Simulation summary

Within r²SCAN, Si on Hf's site next to Ta on Hf's site in HfZrO4 (Pc) (polar orthorhombic phase, Hf and Zr in alternate (001) planes, charge +1) (remark: such values missed their lab check) is found to have an initial-state ΔBE(O 1s) vs. defect-free crystal (single atom at r = 1.3 Å from defect center) of -0.23 eV, an initial-state ΔBE(O 1s) vs. defect-free crystal (single atom at r = 1.5 Å from defect center) of -0.02 eV, an initial-state ΔBE(O 1s) vs. defect-free crystal (single atom at r = 2.1 Å from defect center) of 0.32 eV, an initial-state O 1s core-level binding-energy shift relative to the perfect crystal (single atom 2.5 Å from the defect center, lower value of the 2 inequivalent sites at that distance) of 0.27 eV, an initial-state chemical shift of the oxygen 1s binding energy, referenced to the perfect lattice, for the atom with the higher value of 2 distinct kinds lying 2.5 Å from the centre of the defect of 0.63 eV and an initial-state O 1s core-level binding-energy shift relative to the perfect crystal (single atom 2.9 Å from the defect center, lower value of the 2 inequivalent sites at that distance) of -0.27 eV. Within r²SCAN, the O–Hf complex (O_{i}–Hf_{Ga}) in β-Ga2O3 (C2/m, no. 12) (-1 charge state, on the gallium site with 6 oxygen neighbors between 1.94 and 2.07 Å) (remark: such values missed their lab check) is found to have an initial-state ΔBE(O 1s) vs. defect-free crystal (single atom at r = 1.0 Å from defect center) of -2.14 eV, an initial-state O 1s core-level shift (CLS) in binding energy vs. pristine bulk, mean over 2 atoms 1.9 Å from the defect centre of -1.12 eV, an initial-state ΔBE(O 1s) vs. defect-free crystal (single atom at r = 2.4 Å from defect center) of -0.21 eV, an initial-state ΔBE(O 1s) vs. defect-free crystal (single atom at r = 2.6 Å from defect center) of -0.21 eV, an initial-state ΔBE(O 1s) vs. defect-free crystal (single atom at r = 2.8 Å from defect center) of -1.02 eV and an initial-state O 1s core-level binding-energy shift relative to the perfect crystal (single atom 3.1 Å from the defect center, lower value of the 2 inequivalent sites at that distance) of -0.63 eV.